| Compound | Symmetry | Case | Theory | Remark | Result |
|---|---|---|---|---|---|
| H_i near the Si3N4/GaN(1-100) interface | - | 4.6 Å into the amorphous Si3N4 from interface 2, bonded to 1 N at charge +1, bonded to 1 Si at charge -1 | DFT-HSE06 | one site in one model; a metastable level; this method missed its lab check | E_t − E_v (0/-1), GaN 1.60 eV; (0/-1) charge transition level below the CBM of GaN 1.61 eV; defect level (0/-1) above E_V of a-Si3N4 0.67 eV; thermodynamic transition level (0/-1), energy below the conduction band minimum of amorphous Si3N4 3.78 eV |
| cubic Y2O3 | Ia-3 | Hf on Y's site, charge -1, on the Y site with 6 O at 2.25 to 2.33 Å, atom: O with 3 Y at 2.19 to 2.27 Å and 1 Hf at 2.76 Å, 2.8 Å from the defect | r2SCAN ΔSCF | such values missed their lab check | O 1s core-level binding energy shift from the defect-free crystal -0.79 eV; initial-state contribution to the O 1s core-level shift relative to the perfect crystal -0.61 eV; final-state term of the O 1s CLS (referenced to the defect-free bulk) -0.18 eV |
| near-interface V_Si at SiO2/4H-SiC(1-100) | - | 0.2 Å into the 4H-SiC from interface 2, at a site bonded to 3 C + 1 O | HISS | one site in one model; shallow levels aren't counted; the defect moves or rebonds away from this site; a broken-symmetry spin state | q(E_F = E_VBM), 4H-SiC 2 e; stable defect charge in the n-type limit (E_F = E_CBM) of 4H-SiC -3 e |
| Ru(10-10) with 4.4 F per nm² on its terrace | - | etch step *RuF2 + *F → RuF3(g) (the Ru is an adatom, and takes F from the terrace), 0.92 nm² cell | transition-state theory on rev-vdW-DF2//r2SCAN+rVV10 | not checked against measurements; its electronic state is in doubt; r2SCAN+rVV10's magnetism here may be an artefact; the products lie above the transition state | log10 of the first-order rate constant k (s⁻¹) for crossing the barrier at 25 °C 11.3; log10 of the first-order rate constant k (s⁻¹) for crossing the barrier at 250 °C 12.0; log10 of the first-order rate constant k (s⁻¹) for crossing the barrier at 600 °C 12.3 |
| α-cristobalite SiO2(101) slab with 4.9 single Si–OH groups per square nanometer of surface | - | reaction O-GeCl3* + NH3 → O-GeCl2(NH2)* + HCl (co-reactant's ligand exchange; following O-H* + GeCl4 → O-GeCl3* + HCl; the grafted Ge is bonded to one O of the surface), 1.63 nm² cell | r2SCAN+rVV10 | - | lower bound on the imaginary frequency of the transition state 713 cm-1 |
| amorphous Ga-Zn oxide (Ga:Zn = 1:1) | - | O atom (bonded to 2 Ga and 1 Zn; 2.88 Å from the defect) at interstitial H (charge -1; as H on metal; nearest metals Ga at 1.6 Å, Ga at 2.5 Å, Zn at 2.7 Å, Ga at 2.8 Å and Zn at 3.0 Å) | DFT-r2SCAN | such values missed their lab check; a learned potential made the glass; usually not the lowest form at this charge; includes a lasting rearrangement of the glass | ¹⁷O NMR quadrupolar coupling parameter C_Q 3.99 MHz; asymmetry η_Q of the quadrupole coupling tensor 0.34 |
| amorphous indium zinc oxide with an atomic In:Zn ratio of 2:1 | - | In atom (bonded to 6 O; 3.61 Å from the defect) at an O vacancy with one H 2.8 Å away (charge -1; as H on metal; the missing O was bonded to 3 In; the metals nearest to the vacant site are In at 1.4 Å, Zn at 2.0 Å, Zn at 2.4 Å, In at 2.5 Å and Zn at 3.2 Å) | HSE06 on r2SCAN geometries | such values missed their lab check, which had only other elements; a learned potential made the glass; the structure isn't a minimum in HSE06; it may ionize in a larger cell; metals trap two of the electrons, and in HSE06 such forms are almost never as stable as charge +1; the sign means little, as η is near 1 | nuclear quadrupole interaction constant C_Q(¹¹⁵In) 170 MHz |
| originally bare monoclinic HfO2(-111) on which O has been replaced by 2 Cl at 0.8 per nm² | - | recoil ejection of HfCl from the surface, kick along the outward normal to the group HfCl as a whole with ligands that it shared with its neighbours, which has 5 Hf-O, 1 Hf-Cl and 1 Cl-Hf bonds to the surface and whose Hf lies 1.77 Å below the highest atom, 1.31 nm² cell at 0 K | DFT-r2SCAN | not checked against measurements | unrelaxed removal energy of neutral HfCl (all atoms fixed) 21.43 eV |
| amorphous In-Ga oxide (In:Ga = 1:2) | - | O atom (bonded to 1 In and 2 Ga at 1.84 to 2.30 Å), defect-free, quenched sample 6 | r2SCAN with semicore states | such values missed their lab check; a learned potential made the glass | ¹⁷O NMR quadrupolar coupling parameter C_Q 4.61 MHz |
| (110) surface of RuAl with 1.0 terrace Br per nm² | - | etch step *Ru + *Br → RuBr(g) (the Ru is an adatom, and takes Br from the terrace), 1.00 nm² cell | RPBE//r2SCAN+rVV10 | not checked against measurements; its electronic state is in doubt; r2SCAN+rVV10's magnetism here may be an artefact | E_a 0.18 eV; reverse activation energy from the adsorbed products 0.55 eV |
| exchange reaction TaH(CH3O)4(g) + AlH3(g) → TaH2(CH3O)3(g) + AlH2(CH3O)(g) | - | - | ωB97M-V//ωB97X-D3(BJ) | not checked against measurements | ΔH of reaction at 298 K 10.9 kJ mol⁻¹; Δ_rG(100 °C, 1 bar) -2.1 kJ mol⁻¹; Δ_rG(200 °C, 1 bar) -6.1 kJ mol⁻¹; Δ_rG(300 °C, 1 bar) -10.1 kJ mol⁻¹; Δ_rG(400 °C, 1 bar) -14.2 kJ mol⁻¹ |
| anatase TiO2 | - | copper at the titanium position (CuTi), net spin 2 μB at charge -1 and 1 μB at charge -2 | HISS | a lower electronic state was found; the host also self-traps holes; such values missed their lab check | vertical emission energy for radiative hole capture at charge state -2 0.70 eV; vertical optical ionization energy, hole to the valence band, initial charge state -1 3.16 eV |
| A-La2O3 | - | oxygen–yttrium complex (O_i–Y_La), charge -1, spin 1/2, about Cs symmetry, nucleus: La with 7 O at 2.35 to 2.73 Å, 3.93 Å from the atom with the most spin | PBEsol on HSE06 geometries | this charge is never the stable one | spin-up minus spin-down electron count in the atom's Voronoi cell 0.013 electrons |
| ordered In0.5Al0.5P | P-4m2 | copper at the aluminum position (CuAl) | r2SCAN with HSE06 band edges | a charge may not be stable; this method missed its lab check | q_max (stable charge states) 1 e |
| zinc-blende InP | F-43m | magnesium–beryllium complex (MgIn–BeIn), in its lowest form at each charge | DFT-r2SCAN | the pair may not be bound | lowest of the three principal elastic dipole components, charge -2, Fermi level pinned to the VBM (positive = lattice dilation) -12.1 eV; elastic dipole tensor, middle principal component, q = -2, E_F at VBM, positive if the defect expands the lattice -11.7 eV; maximum principal elastic dipole, charge -2, E_F − E_VBM = 0 (positive for expansion) -11.5 eV |
| amorphous gallium zinc oxide with an atomic Ga:Zn ratio of 1:2 | - | O atom (bonded to 4 Zn; 2.93 Å from the defect) at an O vacancy (charge +2; the missing O was bonded to 3 Zn; nearest metals Zn at 2.1 Å, Zn at 2.7 Å, Zn at 2.7 Å, Ga at 3.2 Å and Zn at 3.3 Å) | DFT-r2SCAN | such values missed their lab check; a learned potential made the glass; includes a lasting rearrangement of the glass | ¹⁷O NMR quadrupolar coupling parameter C_Q 2.22 MHz; asymmetry η_Q of the quadrupole coupling tensor 0.66 |